Calculated properties

Ga2GeN4Zn (I-42m), (110)-oriented surface, against: GaN | band alignment in G0W0 (on r²SCAN's bands) | electron affinity by G0W0 3.90 eV | barrier for electrons from GaN by G0W0 -0.43 eV | barrier for holes from GaN by G0W0 0.16 eV | limiting barrier from GaN by G0W0 -0.43 eV
Ruddlesden-Popper Ba2O4Zr (I4/mmm), (001)-oriented surface | band alignment in G0W0 (on r²SCAN's bands) | electron affinity by G0W0 -0.05 eV
Ba2O7Si2Zn (C2/c), (110)-oriented surface | band alignment in G0W0 (on r²SCAN's bands) (remark: about 2.8 eV less on a face of like energy) | electron affinity by G0W0 1.47 eV | barrier for holes from CdTe by G0W0 at the most stable face 2.29 eV | limiting barrier from CdTe by G0W0 2.29 eV
La3GaO6 (Cmc21), (110) surface | band alignment in G0W0 (on r²SCAN's bands) | electron affinity by G0W0 0.01 eV